DFT results

With r²SCAN molecular dynamics, we obtain for the recoil ejection of Cl from the surface of Si(110), with one H on each top Si atom, then modified (added HCl: 1.6 per nm²) (kick along the outward normal to the Cl atom, which has 1 Cl-Si bond to the surface and is outermost, 1.25 nm² cell at 0 K, one trajectory after a recoil of 4.276 eV, the departing fragment being the kicked atoms with any ligands that hung on them, less any that have broken away) a magnetization inside the outgoing fragment's atomic spheres at 221.21 fs of 0.07 Bohr magnetons.
Calculations on an N atom (in C6H17HfN3; bonded to 2 C and Hf, and to Hf of the surface; N-C 1.48 Å, N-Hf 2.18 Å, N-surface Hf 2.39 Å) of the adsorbed product of the step O-Hf(NMe2)3* + O → O-Hf(NMe2)2(NMeCH2)* + OH (earlier: Hf(NMe2)4 binds at O-H and loses NMe2 as HNMe2) on hydroxylated monoclinic HfO2(-111) surface (2.3 terminal OH/nm², 2.3 bridging OH/nm²) (coverage 0.76 × 10¹⁴ cm⁻²) with r²SCAN ΔSCF on r²SCAN+rVV10 geometries (remark: its lab check passed, but had no case like this; the product may have lower forms) yield a N 1s core ionization energy (relative to the vacuum level of the surface with no adsorbate, calibrated using one experimental peak) of 403.22 eV.
Calculations on the reaction TaCl5* → TaCl4* + Cl* on Al-terminated Al3Ta(110) precovered with 7.2 Cl per nm² (1.4 nm² cell) with harmonic transition-state theory on rev-vdW-DF2 (remark: this method missed its lab check on clean surfaces' barriers; the barrier may be far too high, as the path may not begin at the reactant's lowest pose; the surface itself rearranges; counts from the reactant's rearranged layer; may include a further rebuilding of the surface; DFT didn't follow the whole path; may be too fast, as any rise to the separated fragments isn't counted) yield a decadic logarithm of the reactive sticking coefficient at 300 °C in the absence of blocking by the layer of -9.9.
Calculations on a surface Zr atom (bonded to 6 O, and to O of the adsorbate; 1.5 Å below the adsorbate-free surface's top heavy atom; one of 2 alike) beside intact adsorbed Hf(OMe)4 on hydroxyl-covered monoclinic ZrO2(-111) with a bridging OH density of 4.5 × 10¹⁴ cm⁻² (coverage 0.75 × 10¹⁴ cm⁻²) with r²SCAN+rVV10 (remark: a bond of the surface opens) yield a shortest Zr–O bond of 2.07 Å, a max. Zr-O bond distance of 2.33 Å and a zirconium–oxygen bond distance to the adsorbate of 2.27 Å.
With harmonic transition-state theory on optB88-vdW//rev-vdW-DF2, we obtain for the reaction Ti(cyclo[CCHCHCHCH])(N(CH3)2)3* → Ti(N(CH3)2)3* + cyclo[CCHCHCHCH]* on Si-terminated TiSi(210) (axes b < c < a) (remark: the same calculation in rev-vdW-DF2 missed its lab check on barriers; an adsorbate's ring lies on the surface, and has nearly left its metal) a log10(k_f/s⁻¹) at 200 °C of 1.9, a log10(k_f/s⁻¹) at 300 °C of 3.7 and a log10(k_f/s⁻¹) at 400 °C of 4.9.
With HSE, we obtain for an O vacancy in amorphous Al-Sn-Zn oxide (Al:Sn:Zn = 1:2:4) (mean over sites, Fermi level at the conduction band minimum, against ½O2) (remark: a learned potential made the glass; not checked against measurements) an E_f (q = +2) of 3.84 eV and an E_f (q = 0) of 3.27 eV.
Calculations on an O atom (bonded to 3 Ga; 3.50 Å from the defect) at interstitial H (charge -1; as a hydroxyl; nearest metals Ga at 2.4 Å, Ga at 2.5 Å, Ga at 2.9 Å, Ga at 3.0 Å and Ga at 3.2 Å) in non-crystalline Ga-Zn oxide of metal composition Ga:Zn = 5:1 with HSE06 on r²SCAN geometries (remark: such values missed their lab check; a learned potential made the glass; metals trap two of the electrons; includes a lasting rearrangement of the glass) yield a C_Q (e²qQ/h) of ¹⁷O of 6.53 MHz.
Calculations on an unsupported 6-cation-layer (001) slab cleaved from ferroelectric o-Hf0.5Zr0.5O2 (Pca21) (polar c axis, alternating Hf and Zr planes, 2 NH3 adsorbed on each surface per 26 Å² cell, surfaces labeled by the as-cut polarization) with PBEsol on r²SCAN+rVV10 geometries (remark: not checked against measurements; the film left that phase as it relaxed, and what it became depends on the search) yield a slab energy in excess of the bulk crystal and free NH3 at 0 K, divided by the total area of both surfaces of 0.313 J/m^2 and an energy measured from the monoclinic (P21/c) bulk and a reservoir of free NH3 at 0 K of 141.8 meV per cation.